Simulation summary

With LAK with a full core hole on r2SCAN geometries, we obtain for an O atom (neighbours Zn at 1.82 Å (which has 3 O), In at 2.10 Å (5 O), In at 2.23 Å (5 O); 3.91 Å from the defect) at an O vacancy (charge 0; the missing O was bonded to 3 In and 1 Ga; nearest metals In at 2.0 Å, Ga at 2.0 Å, In at 2.2 Å, In at 2.5 Å and Zn at 3.5 Å) in amorphous InGaZnO4 of low density (4.75 g/cm³) (1 eV broadening, energy scale calibrated to ZnO's measured peak) (remark: such values missed their lab check; a learned potential made the glass) an onset energy of the oxygen K-edge NEXAFS spectrum at the 0.25 Mb level of 530.47 eV, a spectral centroid E$_{c}$ of the oxygen K-edge absorption in the range 528 to 548 eV of 538.45 eV, a 1st peak energy in O K-XANES (of 5 peaks) of 532.8 eV, an O K-edge absorption peak energy (2nd of 5 peaks) of 536.1 eV, an O K-edge absorption peak energy (3rd of 5 peaks) of 538.4 eV and an O K-edge XANES peak energy (peak 4 of 5) of 542.8 eV.
With r2SCAN with half a core hole, we obtain for an O atom (neighbours In at 2.15 Å (which has 6 O), In at 2.18 Å (6 O), In at 2.22 Å (6 O), In at 2.28 Å (5 O)) in amorphous InGaZnO_x (In/Ga/Zn molar ratio 2/1/3) (undefected host, quenched structure no. 3, broadening width 1 eV, energies corrected to reproduce the experimental peak in ZnO) (remark: such values missed their lab check; a learned potential made the glass) an onset energy of the oxygen K-edge NEXAFS spectrum at the 0.25 Mb level of 531.45 eV, a spectral centroid E$_{c}$ of the oxygen K-edge absorption in the range 528 to 548 eV of 538.46 eV, a 1st peak energy in O K-XANES (of 5 peaks) of 533.0 eV, an O K-edge absorption peak energy (2nd of 5 peaks) of 535.1 eV, an O K-edge absorption peak energy (3rd of 5 peaks) of 537.8 eV and an O K-edge XANES peak energy (peak 4 of 5) of 539.9 eV.